First-principles data

Within PBEsol (partly with r2SCAN force constants) + T-matrix, substitutional Cl in cubic diamond (carbon) (net charge: -1, number of unpaired electrons: 2) (remark: not checked against measurements; leaves out scattering by the defect's spin or reorientation; from a small supercell, whose images affect the defect strongly; the force constants are rough) is found to have a lowest phonon resonance frequency (sharp or broad resonance) in the scattering phase shifts of 7.5 THz.

lanthanum replacing Hf at the (011) twin boundary in monoclinic HfO2 (substituting for Hf 2.3 Å from the boundary plane, charge state -1, 1 solute per 1.13 nm²) was studied in r²SCAN (remark: not checked against measurements; no finite-size charge correction; the two grains differ in potential), where its E_seg vs. substitutional solute in bulk HfO2 (E_seg < 0: segregation favored) equals -0.91 eV.

the transition state of the gas-phase reaction Ru(C2H5)Cp(CO)2 + Si(NH2)4 → Ru(C2H5)(NH2)(CO)2 + Si(NH2)3(cyclo[CHCHCHCHCH]) (singlet path, step 2 of 2; second reactant: a molecular model of an amino group; surface modeled: silicon nitride) was studied in ωB97X-D3(BJ) (remark: another of the model's groups binds in the highest saddle, which may lie too low), where its d(Si–C) for the bond formed by the reaction equals 1.91 Å and its Si-C MBO (bond formed on reaction) equals 0.95.

Within r2SCAN on HSE06 geometries, the complex formed by a S substitutional on O and a C substitutional on Si in α-quartz silica [P3_221] (charge +1, spin 1/2, about C1 symmetry, nucleus: C with 3 O at 1.28 Å, part of the defect, 2.71 Å from the atom with the most spin) (remark: in a test radical the isotropic part was over 25% off the all-electron value) is found to have an isotropic HFCC for ¹³C of -0.03 MHz and a ¹³C anisotropic hyperfine parameter b (A∥ = a + 2b) of 0.57 MHz.

CpRu(CO)2(C2H5)(ads) → CpRu(CO)2(C2H4)(ads) + H(ads) on Ru(0001) at a C2H5 precoverage of 3.1 nm⁻² (surface cell area 1.59 nm²) was studied in rev-vdW-DF2 (remark: this method missed its lab check on clean surfaces' barriers; the barrier may be too high, as the path starts above the reactants' lowest state; any barrier to entering the layer is left out), where its transition-state energy referenced to the vapor-phase reactant equals -1.58 eV.

Within r2SCAN on HSE06 geometries, the complex formed by a Ti substitutional on Al and a Ca substitutional on Al in wurtzite aluminum nitride (charge +1, spin 1/2, about C1 symmetry, nucleus: N with 4 Al at 1.85 to 1.90 Å, 2.77 Å from the atom with the most spin) (remark: in a test radical the isotropic part was over 25% off the all-electron value) is found to have an a_iso(¹⁴N) of 5.30 MHz and a ¹⁴N anisotropic hyperfine constant b (A∥ = a + 2b) of 4.01 MHz.

Within r2SCAN on HSE06 geometries, the complex formed by a Ga substitutional on Mg and a Ga substitutional on Mg in rock-salt magnesium oxide (charge -1, spin 1/2, about C2h symmetry, nucleus: O with 5 Mg at 2.07 to 2.14 Å and 1 Ga at 2.16 Å, 2.16 Å from the atom with the most spin, mean of 2 alike) (remark: this charge is never the stable one; in a test radical the isotropic part was over 25% off the all-electron value) is found to have an a_iso(¹⁷O) of -48.5 MHz and a ¹⁷O anisotropic hfi parameter (A∥ − a)/2 of -5.89 MHz.

The complex formed by a Zn substitutional on Al and a C substitutional on O in alpha-alumina (charge -1, spin 1, about C1 symmetry, nucleus: O with 3 Al at 1.81 to 1.97 Å and 1 Zn at 2.16 Å, 2.64 Å from the atom with the most spin) was studied in HSE06, where its oxygen-17 hyperfine interaction tensor eigenvalue closest to zero equals -14.4 MHz, its ¹⁷O principal hyperfine coupling constant (middle by magnitude) equals -15.2 MHz, its principal component of A(¹⁷O) with the largest absolute value equals -32.7 MHz and its core-polarisation term of the isotropic ¹⁷O HFCC equals 4.80 MHz.

Within HISS, a Si_3≡C• defect near the interface of SiO2 on the polar faces of 4H-SiC (0.8 Å into the 4H-SiC from interface 2, the C face, (000-1), of 4H-SiC against SiO2, total charge 0, reaction: C-H + H2O → C-OH + H2) (remark: one path at one site in one model; not checked against measurements) is found to have a reaction energy of 2.47 eV.

The complex formed by a Si substitutional on Zr and a Ca substitutional on Zr in monoclinic zirconia (charge -1, spin 1/2, about C1 symmetry, nucleus: Zr with 7 O at 2.03 to 2.24 Å, 2.22 Å from the atom with the most spin) was studied in PBEsol on HSE06 geometries (remark: this charge is never the stable one; the isotropic part is numerically unsure by about 3 MHz; the isotropic part lacks core polarization), where its isotropic ⁹¹Zr HFCC equals 6.49 MHz.

Within HSE06, N on O's site near the interface of SiO2 on the polar faces of GaN (0.7 Å into the amorphous SiO2 from interface 1, the Ga face, (0001), of GaN against SiO2, at a site bonded to 2 Ga + 1 Si) (remark: one site in one model; this method missed its lab check) is found to have an isotropic N-14 hyperfine coupling constant of the atom with the largest spin density, charge state 0 of 29.1 MHz.

aqueous Al-N scission with the HF/H3O⁺ pair as the etchant (Al(OH)2(H2O)-NHAl(OH)2(H2O) cluster for AlN) (3 extra explicit H2O, [preassociated etchant] = 1 M, via initial coordination of the entering group to the metal) was studied in ωB97M-V/SMD//B3LYP-D4 (remark: this method missed its lab check; includes the metal's uptake of water; the metal may hold too few waters; forms with a further bridge, which can be much lower, were left out), where its ΔG of TS1 for Al-F bond formation at 25 °C with respect to the separate reactants equals -50.1 kJ/mol and its Gibbs energy ΔG of the post-reactive complex relative to the reactants at infinite separation (25 °C) equals -150.1 kJ/mol.

Within rev-vdW-DF2, the reaction Al(MeCp)I2* → Al(MeCp)I* + I* on Al-terminated D023-ZrAl3(110) (remark: this method missed its lab check) is found to have a reaction barrier measured from the adsorbed reactant of 0.12 eV and a transition-state energy referenced to the vapor-phase reactant of -2.39 eV.

oxygen vacancy near the HfO2/GaN(0001) interface (2.5 Å into the amorphous HfO2 from interface 1, the Ga face, (0001), of GaN against HfO2, total charge +1, reaction: H in the O vacancy → the vacancy + H on a nearby anion) was studied in HISS + transition-state theory with a kT/h prefactor (remark: one path at one site in one model; not checked against measurements), where its common logarithm of the forward rate coefficient in s⁻¹, with zero-point correction, at 125 °C equals -19.8 and its common logarithm of the forward rate coefficient in s⁻¹, with zero-point correction, at 400 °C equals -6.2.

Au migration by the vacancy mechanism in RhSi [Pnma] (on Rh's site, paired with a vacancy of Rh, axes b < a < c, rich limits set by the pure elements or spontaneous vacancies, ignoring other compounds) was studied in optB86b-vdW on r2SCAN geometries (remark: the same calculation in r2SCAN missed its lab check; an upper bound; diffusion in real samples may be far faster), where its activation energy for diffusion including vacancy formation in the rhodium-rich limit equals 5.36 eV and its activation energy for diffusion including vacancy formation in the silicon-rich limit equals 3.79 eV.

Within r²SCAN, Re at the coincidence boundary between Ru (0001) and trigonal α-quartz SiO2 (0001) terminated by O (on the most open Ru position, 1 solute per 0.82 nm², 13:4 surface-cell ratio, 13.9° in-plane rotation, SiO2 under -0.9% and -0.9% strain) (remark: not checked against measurements; an idealized interface, with no sites tried inside the SiO2) is found to have a segregation energy relative to a substitutional site in bulk Ru (negative = favorable segregation) of 0.46 eV.